First-principles data

Calculations on a Zn atom (bonded to 4 O at 1.92 to 2.04 Å) in low-density amorphous structure of InGaZnO4 at 5.53 grams per cubic centimetre (undefected host, quenched structure no. 7) with LAK on r2SCAN geometries (remark: such values missed their lab check; a learned potential made the glass) yield an electric quadrupole interaction constant C_Q(⁶⁷Zn) of -8.9 MHz.
Calculations on a Zn atom (bonded to 3 O and 1 H; to 3 O without the defect; 1.70 Å from the defect) at interstitial H (charge -1; as H on metal; nearest metals Zn at 1.6 Å, Zn at 1.7 Å, Zn at 2.7 Å, Zn at 2.8 Å and In at 2.8 Å) in a-InZnO (In:Zn = 1:5) with LAK on r2SCAN geometries (remark: such values missed their lab check; a learned potential made the glass; usually not the lowest form at this charge; the sign means little, as η is near 1) yield an electric quadrupole interaction constant C_Q(⁶⁷Zn) of -18.2 MHz.
With r²SCAN, we obtain for a Zn atom (bonded to 4 O; 3.79 Å from the defect) at interstitial H (charge -1; as a hydroxyl; nearest metals Zn at 2.2 Å, Zn at 2.3 Å, In at 2.5 Å, In at 2.6 Å and In at 2.6 Å) in amorphous In-Zn oxide (In:Zn = 1:3) (remark: such values missed their lab check; a learned potential made the glass; it may ionize in a larger cell; metals trap two of the electrons, and in HSE06 such forms are almost never as stable as charge +1; includes a lasting rearrangement of the glass) an electric quadrupole interaction constant C_Q(⁶⁷Zn) of 22.2 MHz and an electric-field-gradient (EFG) asymmetry η of 0.23.
With HSE06 on r2SCAN geometries, we obtain for a Zn atom (bonded to 5 O at 1.99 to 2.16 Å) in amorphous Ga-Zn oxide (Ga:Zn = 2:1) (defect-free, quenched sample 1) (remark: such values missed their lab check; a learned potential made the glass) an electric quadrupole interaction constant C_Q(⁶⁷Zn) of 17.8 MHz.
Calculations on a Zn atom (bonded to 5 O; 3.69 Å from the defect) at an O vacancy holding one H (charge +1; as H on metal; the missing O was bonded to 2 In and 1 Zn; nearest metals In at 1.8 Å, Zn at 1.9 Å, In at 2.1 Å, In at 3.3 Å and Zn at 3.4 Å) in amorphous mixed oxide of indium, gallium and zinc in the atomic proportions 3:1:1 with LAK on r2SCAN geometries (remark: such values missed their lab check; a learned potential made the glass; includes a lasting rearrangement of the glass; the sign means little, as η is near 1) yield an electric quadrupole interaction constant C_Q(⁶⁷Zn) of -13.4 MHz.
With r2SCAN with semicore states, we obtain for a Zn atom (bonded to 4 O at 1.92 to 2.07 Å) in amorphous mixed oxide of indium, gallium and zinc in the atomic proportions 1:1:2 (undefected host, quenched structure no. 5) (remark: such values missed their lab check; a learned potential made the glass) an electric quadrupole interaction constant C_Q(⁶⁷Zn) of -21.2 MHz.
Calculations on a Zn atom (bonded to 4 O at 1.87 to 2.05 Å) in amorphous mixed oxide of indium, gallium and zinc in the atomic proportions 3:1:2 (undefected host, quenched structure no. 6) with r²SCAN (remark: such values missed their lab check; a learned potential made the glass) yield an electric quadrupole interaction constant C_Q(⁶⁷Zn) of -25.6 MHz and an electric-field-gradient (EFG) asymmetry η of 0.83.
With r²SCAN, we obtain for a Zn atom (bonded to 4 O at 1.95 to 2.01 Å) in amorphous In-Ga-Zn oxide (In:Ga:Zn = 4:2:3) (defect-free, quenched sample 6) (remark: such values missed their lab check; a learned potential made the glass) an electric quadrupole interaction constant C_Q(⁶⁷Zn) of 10.7 MHz and an electric-field-gradient (EFG) asymmetry η of 0.81.
Calculations on a Zn atom (bonded to 3 O and 1 H; to 4 O without the defect; 1.87 Å from the defect) at an O vacancy holding two H (charge +2; as one H on metal and a hydroxyl; the missing O was bonded to 1 Ga and 3 Zn; nearest metals Ga at 1.9 Å, Zn at 1.9 Å, Zn at 2.1 Å, Zn at 2.8 Å and Zn at 3.3 Å) in a-GaZnO (Ga:Zn = 1:2) with LAK on r2SCAN geometries (remark: such values missed their lab check; a learned potential made the glass) yield an electric quadrupole interaction constant C_Q(⁶⁷Zn) of 42.2 MHz.
With HSE06 on r2SCAN geometries, we obtain for a Zn atom (bonded to 4 O; 3.16 Å from the defect) at interstitial H (charge -1; as a hydroxyl; nearest metals Zn at 2.5 Å, Zn at 2.6 Å, Zn at 2.7 Å, In at 2.8 Å and Zn at 3.0 Å) in a-InZnO (In:Zn = 1:1) (remark: such values missed their lab check; a learned potential made the glass; it may ionize in a larger cell; metals trap two of the electrons, and in HSE06 such forms are almost never as stable as charge +1; includes a lasting rearrangement of the glass) an electric quadrupole interaction constant C_Q(⁶⁷Zn) of 22.8 MHz.
With r2SCAN with semicore states, we obtain for a Zn atom (bonded to 4 O at 1.92 to 2.05 Å) in amorphous mixed oxide of indium, gallium and zinc in the atomic proportions 1:2:1 (undefected host, quenched structure no. 4) (remark: such values missed their lab check; a learned potential made the glass) an electric quadrupole interaction constant C_Q(⁶⁷Zn) of -21.0 MHz.
Calculations on a Zn atom (bonded to 4 O; 3.66 Å from the defect) at an O vacancy (charge +2; the missing O was bonded to 2 Ga and 1 Zn; nearest metals Zn at 2.7 Å, Ga at 2.7 Å, Ga at 3.1 Å, Zn at 3.7 Å and Ga at 3.8 Å) in a-GaZnO (Ga:Zn = 1:1) with LAK on r2SCAN geometries (remark: such values missed their lab check; a learned potential made the glass) yield an electric quadrupole interaction constant C_Q(⁶⁷Zn) of -12.4 MHz.